According to rev-vdW-DF2, additional Si adatom on Rh(211) already carrying 3.7 Si atoms/nm² (1.07 nm² cell) has a net adsorbate charge (Bader partitioning of the electron density) of 0.61 e, an adsorption-induced work function change of -0.01 eV and a highest harmonic vibrational frequency of the adsorbate of 267 cm⁻¹. According to LAK on r2SCAN geometries, β-phase Ga₂O₃ (C2/m) at a doping level of 3.2×10²¹ cm⁻³ (I substituting for 5.56% of the O atoms) (periodic array of neutral dopants, site beside 3 Ga (1 of them tetrahedral), at the undoped r2SCAN lattice, no spin-orbit coupling) (remark: not checked against measurements; the valence band edge is ill-defined) has a computed centre of gravity of the lowest impurity band in the gap above the valence-band edge of 0.19 eV, a computed bottom of the lowest dopant-induced band in the gap, with respect to the VBM of -0.36 eV, a computed EIB,top − E_VBM for the lowest in-gap impurity band of 0.61 eV, an occupancy of the lowest in-gap impurity band of 100 %, an I weight of the lowest impurity band in the band gap of 33 % and a fraction on the neighbours of I of the lowest impurity band in the gap of 6 %. According to PBEsol ΔSCF on r2SCAN+rVV10 geometries, a Co atom (in C11H10Co2O5; bonded to 5 C and Co) of the adsorbed product of the step CCTBA → CO* + C11H10Co2O5* (CCTBA dissociates at its Co-C bond) on clean TiN(100) (coverage 0.86 per nm²) (remark: not checked against measurements; the product may have lower forms; a charge-transfer final state, so the main line may lie higher; less sure for a transition metal in a compound) has a core-level Co 2p3/2 binding-energy shift (relative to Co bonded to 5 C and Co in gaseous CCTBA, after adding the adsorbate-free surface's work function) of -3.85 eV. According to ωB97M-V//ωB97X-D3(BJ), the gas-phase dissociative ionization e⁻ + SeMe(NiPr2) → Se(NiPr2) + CH3⁺ + 2 e⁻ (remark: not checked against measurements) has a thermochemical threshold at 0 K of 11.87 eV. According to r2SCAN+rVV10 on rev-vdW-DF2 geometries, an ordered monolayer of the carboxylic acid C12H24O3 (R-COOH → RCOO* + H*, R = 11-hydroxyundecyl, H* on a surface anion) on bare wurtzite ZnO(10-10) (2.98 molecules per nm², 1 per cell) (remark: not checked against measurements) has an average reaction energy per adsorbate (uncoated surface and gas as reference, negative = favourable) of -3.45 eV. According to HSE06, a Ga atom (bonded to 3 N at 1.93 to 1.94 Å; 2.0 Å from the defect's centre; 1.0 Å into the GaN from the interface at the Ga face (0001) of GaN) at an N vacancy (charge +1; 1.6 Å into the GaN from the interface at the Ga face (0001) of GaN) in a stack of commensurately strained Al₀.₂₅Ga₀.₇₅N on (0001) GaN (remark: one small model of the interface; the alloy is an ordered stand-in) has a net charge on Ga from ground-state IAO population analysis of 0.69 e. According to HSE06, N(O)-Al(Mg) in MgO (in its lowest form at each charge) (remark: not checked against measurements) has a relaxation volume for q = +1, EF at the VBM of -0.7 Å³ and a relaxation volume in charge state +1 with the Fermi level at the conduction band minimum of 9.6 Å³. At the HSE06 (partly with r2SCAN force constants) + T-matrix and Boltzmann transport level, P(Be) in alpha-BeO (charge +1, no free-carrier scattering, 1e20 defects/cm³) (remark: the same calculation in r2SCAN missed its lab check on dopants that give free carriers; from a small supercell, whose images affect the defect strongly) shows an average phonon-defect scattering rate at 3 THz due to the mass difference only of 0.33 ns⁻¹, an average phonon-defect scattering rate at 4 THz due to the mass difference only of 1.2 ns⁻¹, an average phonon-defect scattering rate at 6 THz due to the mass difference only of 11 ns⁻¹, an average phonon-defect scattering rate at 8 THz due to the mass difference only of 82 ns⁻¹, an average phonon-defect scattering rate at 12 THz due to the mass difference only of 53 ns⁻¹ and an average phonon-defect scattering rate at 16 THz due to the mass difference only of 77 ns⁻¹.